First-principles data

Ru(0001), with a quarter layer of O in hcp hollows (2×2), full inhibitor layer of aniline (bound by aniline → C6H6N* + ½ H2), 1.76 nm² cell, 4.0 molecules per nm² | RPBE//r2SCAN+rVV10 (remark: r2SCAN+rVV10 missed its lab check on layers' densities and losses) | average reaction energy per molecule 0.66 eV | reaction energy for refilling the vacancy left by the most weakly bound molecule 1.17 eV
amorphous HfO2 with 6.7 OH/nm², full inhibitor layer of methanethiol (bound by MeSH + OH* → CH3S* + H2O), grafting density 3.3 molecules/nm², 1.19 nm² simulation cell | rev-vdW-DF2//r2SCAN+rVV10 (remark: r2SCAN+rVV10 missed its lab check on layers' densities and losses; one patch of a glass that a learned potential made) | average reaction energy per molecule 0.09 eV | reaction energy for refilling the vacancy left by the most weakly bound molecule 0.27 eV
amorphous Ta2O5 with 4.7 OH/nm², full inhibitor layer of pyridine (bound by pyridine → pyridine*), grafting density 1.6 molecules/nm², 1.27 nm² simulation cell | HSE06-D3(BJ)//r2SCAN+rVV10 (remark: r2SCAN+rVV10 missed its lab check on layers' densities and losses; one more molecule would fit; one patch of a glass that a learned potential made; the slab has a lower form) | average reaction energy per molecule -1.43 eV | reaction energy for refilling the vacancy left by the most weakly bound molecule -1.31 eV
Mo(110) (clean surface), full inhibitor layer of CF3COOH (bound by CF3COOH → C2OF3* + O* + ½ H2), grafting density 3.9 molecules/nm², 1.54 nm² simulation cell | RPBE//r2SCAN+rVV10 (remark: r2SCAN+rVV10 missed its lab check on layers' densities and losses; the first product reacted further) | average reaction energy per molecule -2.00 eV | reaction energy for refilling the vacancy left by the most weakly bound molecule -0.66 eV
amorphous TiO2 with 4.1 OH/nm², full inhibitor layer of acetylacetone (enol) (bound by Hacac + OH* → C5H7O2* + H2O), grafting density 2.0 molecules/nm², 1.46 nm² simulation cell | rev-vdW-DF2//r2SCAN+rVV10 (remark: r2SCAN+rVV10 missed its lab check on layers' densities and losses; one patch of a glass that a learned potential made; sensitive to the site) | average reaction energy per molecule -0.46 eV | reaction energy for refilling the vacancy left by the most weakly bound molecule 0.02 eV
amorphous SiO2 with 4.1 OH/nm², full inhibitor layer of butyl(dimethylamino)dimethylsilane (bound by SiMe2(nBu)(NMe2) + H* → SiC6H15* + C2H7N), grafting density 2.1 molecules/nm², 1.45 nm² simulation cell | r2SCAN+rVV10 (remark: this method missed its lab check on layers' densities and losses; one patch of a glass that a learned potential made; the slab has a lower form) | average reaction energy per molecule -1.22 eV | reaction energy for refilling the vacancy left by the most weakly bound molecule -1.32 eV
bare NiAl(110), full inhibitor layer of aniline (bound by aniline → C6H6N* + ½ H2), 0.92 nm² cell, 4.3 molecules per nm² | RPBE//r2SCAN+rVV10 (remark: r2SCAN+rVV10 missed its lab check on layers' densities and losses) | average reaction energy per molecule 0.69 eV | reaction energy for refilling the vacancy left by the most weakly bound molecule 0.85 eV
W(110) (clean surface), full inhibitor layer of CF3COOH (bound by CF3COOH → C2OF3* + O* + ½ H2), grafting density 3.4 molecules/nm², 1.48 nm² simulation cell | r2SCAN+rVV10 (remark: this method missed its lab check on layers' densities and losses; the first product reacted further) | average reaction energy per molecule -4.19 eV | reaction energy for refilling the vacancy left by the most weakly bound molecule -3.62 eV
bare TiN(100) slab, full inhibitor layer of butanal (bound by butanal → C4H7O* + ½ H2), grafting density 5.6 molecules/nm², 1.78 nm² simulation cell | r2SCAN+rVV10 (remark: this method missed its lab check on layers' densities and losses) | average reaction energy per molecule -1.36 eV | reaction energy for refilling the vacancy left by the most weakly bound molecule -1.07 eV
amorphous Si3N4 with 4.3 NH2 and 4.3 NH per nm², full inhibitor layer of 1,2,4-triazole (bound by triazole + NH2* → C2H2N3* + NH3), 1.16 nm² cell, 3.4 molecules per nm² | rev-vdW-DF2//r2SCAN+rVV10 (remark: r2SCAN+rVV10 missed its lab check on layers' densities and losses; one patch of a glass that a learned potential made; the slab has a lower form; this layer may not form) | average reaction energy per molecule -0.23 eV | reaction energy for refilling the vacancy left by the most weakly bound molecule 0.02 eV
bare C54 TiSi2(001) surface, full inhibitor layer of 3-hexyne (bound by hexyne → C6H9* + H*), grafting density 2.6 molecules/nm², 1.57 nm² simulation cell | optB88-vdW//r2SCAN+rVV10 (remark: r2SCAN+rVV10 missed its lab check on layers' densities and losses; the slab has a lower form) | average reaction energy per molecule -2.23 eV | reaction energy for refilling the vacancy left by the most weakly bound molecule -2.37 eV
Mo native oxide, modeled as a-MoO3 with 4.1 OH/nm², full inhibitor layer of pyridine (bound by pyridine → C5H4N* + H*), grafting density 2.0 molecules/nm², 1.46 nm² simulation cell | r2SCAN+rVV10 (remark: this method missed its lab check on layers' densities and losses; its electronic state is in doubt; not fully relaxed; one more molecule would fit; one patch of a glass that a learned potential made; sensitive to the site; some protons have moved; this layer may not form) | average reaction energy per molecule -1.36 eV | reaction energy for refilling the vacancy left by the most weakly bound molecule -1.01 eV
Pt(111) (clean surface), full inhibitor layer of acetylacetone (enol) (bound by Hacac → C5H7O2* + ½ H2), grafting density 2.4 molecules/nm², 1.67 nm² simulation cell | RPBE//r2SCAN+rVV10 (remark: r2SCAN+rVV10 missed its lab check on layers' densities and losses; the first product reacted further) | average reaction energy per molecule 0.79 eV | reaction energy for refilling the vacancy left by the most weakly bound molecule 1.23 eV
silicon (100) surface, 2×1 dimer reconstruction, with one hydrogen atom on each dimer atom, full inhibitor layer of ethanol (bound by EtOH → C2H5O* + H*, opening a bond of the surface), grafting density 3.4 molecules/nm², 1.18 nm² simulation cell | optB88-vdW//r2SCAN+rVV10 (remark: r2SCAN+rVV10 missed its lab check on layers' densities and losses; this layer may not form) | average reaction energy per molecule -0.90 eV | reaction energy for refilling the vacancy left by the most weakly bound molecule -0.68 eV
Cu2O(100) with 5.6×10¹⁴ cm⁻² bridging OH (copper native oxide model), full inhibitor layer of ethanol (bound by EtOH + OH* → C2H5O* + H2O), grafting density 5.6 molecules/nm², 1.43 nm² simulation cell | rev-vdW-DF2//r2SCAN+rVV10 (remark: r2SCAN+rVV10 missed its lab check on layers' densities and losses) | average reaction energy per molecule -0.16 eV | reaction energy for refilling the vacancy left by the most weakly bound molecule -0.16 eV
amorphous Al2O3 with 7.2 OH/nm², full inhibitor layer of aniline (bound by aniline + OH* → C6H6N* + H2O), grafting density 4.5 molecules/nm², 1.11 nm² simulation cell | rev-vdW-DF2//r2SCAN+rVV10 (remark: r2SCAN+rVV10 missed its lab check on layers' densities and losses; one patch of a glass that a learned potential made; the full layer is unfavourable at 200 °C and 100 Pa; the slab has a lower form) | average reaction energy per molecule 0.35 eV | reaction energy for refilling the vacancy left by the most weakly bound molecule 0.44 eV